Task: estimate the HSE06 ΔSCF result for an O atom (bonded to 3 Al at 1.76 to 1.86 Å; 2.5 Å from the defect's centre; 2.9 Å into the amorphous Al2O3 from the interface at the N face (000-1) of Al0.25Ga0.75N) at an O vacancy (charge +2; 1.1 Å into the amorphous Al2O3 from the interface at the N face (000-1) of Al0.25Ga0.75N) in a stack of Al2O3/Al0.25Ga0.75N(0001) stack (remark: atoms' shifts narrowly missed their lab check; one small model of the interface; the glass has partly ordered; includes a wider rearrangement of the stack).
Answer: core-level shift (CLS) of O 1s from its mean binding energy inside the pristine (defect-free) amorphous Al2O3 1.19 eV